## Co2RhNb2 (100) (space group P4/mbm, No. 127), 13.5 Å thick
HSEsol results
calculated band gap E_g: 0.0 eV

## ScAuAg (space group P4/nmm)
DFT (r2SCAN) results
calculated band gap E_g: 0.0 eV

## CoTiRhSe4 (space group Cm)
hybrid DFT (HSE06) results
calculated band gap E_g: 0.5 eV

## Sn2Pd8Pt, slab model of the (001) surface, thickness: approx. 12 Å, indexing: ordered cell, substitution: Ni for outermost Pd
hybrid DFT (HSE06) results
calculated band gap E_g: 0.0 eV